Calculated properties

Within r2SCAN meta-GGA, NiHf2Si3 (No. 69) is found to have an E_form of -0.7 eV/atom.
Li3NaO4 (No. 1) (ordered P1 structure) was studied in r2SCAN meta-GGA (remark: doubtful: a label or description may not fit the structure that was computed), where its E_form equals -1.5 eV/atom.
Within SevenNet-l3i5 (machine-learned potential), tantalum dioxide (TaO2) (No. 166) (remark: doubtful: it includes the strain energy of another functional's geometry) is found to have an E_form of -2.3 eV/atom.
Within SCAN, Mg2TaTi3C2 (No. 156) (remark: doubtful: it includes the strain energy of another functional's geometry) is found to have an E_form of -0.5 eV/atom.